DFT results

compound  space group  case  functional  remark  result
a 5-atom Mo cluster on Ru(0001), with a quarter layer of O in hcp hollows (2×2)  -  unreacted with the surface  r2SCAN+rVV10  this method missed its lab check; a larger cell may hold a lower, longer shape; rests on an intact structure that is metastable against reacting with the surface; the slab's magnetism may be an artefact; the flat form may be barely stable, or a saddle  energy of the heaped or upright form less the flat-lying form -1.13 eV
a free-standing (001) film of 6 cation layers cut from polar orthorhombic (Pca21) HfO2  -  polar axis c, 1×2 cell, with 2 × (OH⁻ added on the positive face and H⁺ added on the negative face), doped with 2 In for Hf and 1 O vacancy per 52 Å² cell, dopants in the outermost cation layer at the polarization's negative face  PBEsol on r2SCAN+rVV10 geometries  the same calculation in r2SCAN+rVV10 missed its lab check  segregation energy from the film's middle (negative if favorable) -0.372 eV per In
an O vacancy in amorphous In-Ga-Zn oxide (In:Ga:Zn = 1:4:1)  -  174-atom sample no. 1  HSE06 (relaxed in HSE06)  a learned potential made the glass; not checked against measurements; corrected for the glass's own relaxation; a lower path may be missing  long-range migration barrier from the lowest-energy site, charge state +2 2.25 eV
reaction AlH(CH3)2* → AlH(CH3)* + CH3* on Al/Ni-terminated NiAl(110) precovered with 8.5 CO per nm²  -  simulation cell of 0.94 nm² in the surface plane  RPBE//rev-vdW-DF2  this method puts whole depositions too far uphill; the layer rearranges into a higher form than its reference, and a lower one may exist  reaction energy at infinite separation of the adsorbed species 0.67 eV
gaseous SnMe3(O2CH)  -  name: (formato)trimethyltin  ωB97M-V//ωB97X-D3(BJ)  -  contribution of tin 5p atomic orbitals to the molecular orbital holding the excess electron in the rearranged anion 41 %; contribution of tin 5s atomic orbitals to the molecular orbital holding the excess electron in the rearranged anion 21 %; contribution of carbon 2p atomic orbitals to the molecular orbital holding the excess electron in the rearranged anion 15 %; contribution of oxygen 2p atomic orbitals to the molecular orbital holding the excess electron in the rearranged anion 10 %; contribution of hydrogen 1s atomic orbitals to the molecular orbital holding the excess electron in the rearranged anion 6 %; rms radius of the added electron's orbital after rearrangement of the anion 2.1 Å
gas-phase dissociation Ga(OEt)3⁻ → Ga(OEt)2 + OEt⁻  -  -  ωB97M-V//ωB97X-D3(BJ)  not checked against measurements  ΔE<sub>diss</sub>(0 K) 2.90 eV
(OH + H)/Si<sub>0.5</sub>Ge<sub>0.5</sub>(100) (one Si–OH and one Ge–H per dimer, alternate sides of the row)  -  etch step (*Ge)2(*GeH)Si(OH) + HF(g) + H2O(g) → (*Ge)2(*GeH)SiF + H2O(g) + H2O(g) (HF replacing OH, with H2O as the proton's relay), 1.22 nm² slab cell, reaction at the Si with starting bonds of 1.66 Å to O and 2.39, 2.39 and 2.46 Å to Ge, of which the 1.66 Å one is cleaved  r2SCAN+rVV10  this method missed its lab check on barriers; one random arrangement of the alloy; the saddle covers only part of the step  ΔE‡ relative to the adsorbed reactants 0.51 eV; barrier height relative to the separated reactants -0.80 eV; reverse activation energy relative to the adsorbed products 0.45 eV; effective barrier (largest energy rise from an earlier to a later state along the pathway, including desorption) 0.94 eV
the reaction SiN(C(CH3)(NCH(CH3)2))(CH(CH3)2)* → iPr-amd* + Si* on Si-terminated CoSi2(111)  -  iPr-amd: N,N'-diisopropylacetamidinate  optB88-vdW//rev-vdW-DF2  the same calculation in rev-vdW-DF2 missed its lab check; a much lower path may exist  activation barrier relative to the adsorbed reactant 1.48 eV
La-substituted polar orthorhombic Hf<sub>0.5</sub>Zr<sub>0.5</sub>O<sub>2</sub> with La on 6.25% of cation sites and 1.56% of the O sites vacant to compensate it  -  (001) thin film under +1% epitaxial strain, equal biaxial, one Hf<sub>15</sub>Zr<sub>15</sub>La<sub>2</sub>O<sub>63</sub> SQS supercell, single-domain, Cartesian 1 along the longest lattice vector of the polar cell, 3 along +P with fluorite as the zero of polarization  GGA-PBEsol  not checked against measurements  second-order elastic constant C11 297 GPa; second-order elastic constant C22 343 GPa; second-order elastic constant C33 337 GPa; second-order elastic constant C23 113 GPa; second-order elastic constant C13 94 GPa; second-order elastic constant C12 109 GPa
AlHF/IrAl(110) with mixed Al/Ir termination  -  -  rev-vdW-DF2  a bond is so stretched that an adsorbate may be little more than its pieces  shortest Al-Ir distance (adsorbate Al, surface Ir) 2.38 Å; shortest adsorbate-surface Al-Al bond length 2.92 Å; shortest H-Ir distance (adsorbate H, surface Ir) 1.64 Å; aluminum–fluorine bond length in the adsorbate 1.66 Å
gaseous InMe2(dmae)  -  name: (2-dimethylaminoethoxo)dimethylindium  PBE0-D3(BJ)//ωB97X-D3(BJ)  not checked against measurements  vertical IP 7.89 eV; ionization energy (adiabatic) 7.62 eV
Ag in place of one Nb atom 1.2 Å below the Si-terminated NbSi2(10-12) surface  -  -  RPBE on rescaled rev-vdW-DF2 geometries  the same calculation in rev-vdW-DF2 missed its lab check on pure metals  E<sub>f</sub>(Ag_Nb) with respect to solid Ag and Nb 1.96 eV; segregation energy relative to the equivalent site 4.1 Å below the surface (negative if this site is favored) -1.60 eV
monoclinic Ga<sub>2</sub>O<sub>3</sub>  -  nickel interstitial migration, path: the lowest for long-range travel along one line, charge +1  r²SCAN  a rival form or path lies close; not checked against measurements  activation volume for migration (positive when the barrier increases with pressure) -0.4 Å3
ZnGaInO<sub>4</sub>  P2/m  iron-for-gallium substitution (FeGa), Ga and Zn ordered in rows, charge +1, spin 2, about Cs symmetry, nucleus: Ga with 4 O at 1.87 to 1.91 Å, 3.1 Å from the atom with the most spin  r2SCAN on HSE06 geometries  the isotropic part lacks core polarization; in a test radical the isotropic part was over 25% off the all-electron value  ⁶⁹Ga isotropic hyperfine coupling 8.45 MHz; axial hyperfine coupling constant b of ⁶⁹Ga (with A∥ = a + 2b) 0.97 MHz
4H-SiC  -  copper-for-silicon substitution (CuSi), 4H polytype, charge 0, spin 3/2, on the hexagonal site of Si, about C3v symmetry, nucleus: Cu with 4 C at 2.01 to 2.02 Å, part of the defect and with the most spin  PBEsol on HSE06 geometries  transition-metal guests' couplings missed their lab check; much of the isotropic part may be the PAW potential's error; the orbital term is left out, and may be large  ⁶³Cu isotropic hyperfine constant -68.5 MHz
silicon dangling bond with three silicon back bonds near the interface of HfO<sub>2</sub> on SiO<sub>2</sub>/Si(001)  -  0.6 Å into the Si from interface 4, the lower (001) face of Si against SiO2, total charge 0, reaction: Si• + H2 → Si-H + H  HSE  one path at one site in one model; the released atom ends up bonded, not free; an end point may not be fully relaxed; this method missed its lab check  energy change from the isolated neutral dangling bond and gaseous H<sub>2</sub> to the initial state 0.32 eV; reaction energy from isolated reactants to isolated products 1.23 eV